DFT results

Within DFT-r2SCAN, Al$_3$Nb$_5$B (space group P6$_3$/mcm, No. 193) is found to have a V/N of 16 Å³ per atom.